Calculated properties

potassium copper niobium sulfide KCu2NbS4 (Ama2, #40) by r2SCAN → nearest neighbours (Nb–S) 2.28 Å, nearest neighbours (Cu–S) 2.31 Å, nearest neighbours (K–S) 3.40 Å
Cs2LiMo3F12 (R-3m) by r2SCAN+U → nearest neighbours (Mo–F) 2.02 Å, nearest neighbours (Li–F) 2.04 Å, nearest neighbours (Cs–F) 3.14 Å
rubidium barium arsenide RbBaAs3 (C2/m, #12) by r2SCAN+rVV10 → nearest neighbours (As–As) 2.48 Å, nearest neighbours (Ba–As) 3.24 Å, nearest neighbours (Rb–As) 3.42 Å
lithium gadolinium iridium oxide LiGd2IrO6 (P2_1/c, #14) by r2SCAN → nearest neighbours (Ir–O) 1.93 Å, nearest neighbours (Li–O) 2.03 Å, nearest neighbours (Gd–O) 2.27 Å
calcium lanthanum silicide CaLaSi4 (I-4m2, #119) by r2SCAN → nearest neighbours (Si–Si) 2.30 Å, nearest neighbours (Ca–Si) 3.10 Å, nearest neighbours (La–Si) 3.10 Å
neodymium tantalum oxide Nd3TaO7 (Cmcm, #63) by r2SCAN → nearest neighbours (Ta–O) 1.99 Å, nearest neighbours (Nd–O) 2.30 Å
gallium vanadium telluride GaV4Te8 (F-43m, #216) by r2SCAN+rVV10 → nearest neighbours (Ga–Te) 2.62 Å, nearest neighbours (V–Te) 2.67 Å
TaW2 (Cmcm) by r2SCAN → nearest neighbours (W–W) 2.71 Å, nearest neighbours (Ta–W) 2.77 Å